Calculated properties

r2SCAN gives RuSi [Immm] a formation energy per atom of -0.6 eV atom⁻¹. In the lab, RuSi (phase not stated) shows a formation enthalpy of -15.9 kcal/mol (298 K). r2SCAN+rVV10 predicts that triclinic RbAg2IrCl8 (rubidium silver iridium chloride) [P-1] has a formation energy per atom of -0.9 eV atom⁻¹. r2SCAN+U gives CsSrNpBr$_6$ [P-31c, No. 163] a formation energy per atom of -2.1 eV atom⁻¹. r2SCAN gives Rb2SnO2S [Cmcm] a formation energy per atom of -1.6 eV atom⁻¹. r2SCAN gives La$_3$PuO$_4$Cl$_4$ [Pmm2, No. 25] a formation energy per atom of -3.4 eV atom⁻¹. r2SCAN+rVV10 predicts that Sn3Bi3Sb [P-1] has a formation energy per atom of 0.1 eV atom⁻¹. r2SCAN predicts that Ti$_6$VIr$_5$ [Cmmm, No. 65] has a formation energy per atom of -0.9 eV atom⁻¹. r2SCAN predicts that Mg$_8$Al [I4/mmm, No. 139] has a formation energy per atom of 0.0 eV atom⁻¹. r2SCAN predicts that LaY$_2$ZrO [P4/mmm, No. 123] has a formation energy per atom of -1.2 eV atom⁻¹. r2SCAN predicts that Ba$_8$Sc [I4/mmm, No. 139] has a formation energy per atom of 0.1 eV atom⁻¹. r2SCAN gives La$_2$YMg [I4/mmm, No. 139] a formation energy per atom of -0.1 eV atom⁻¹. r2SCAN predicts that Ti$_2$V$_2$Zn [I4/mmm, No. 139] has a formation energy per atom of -0.1 eV atom⁻¹.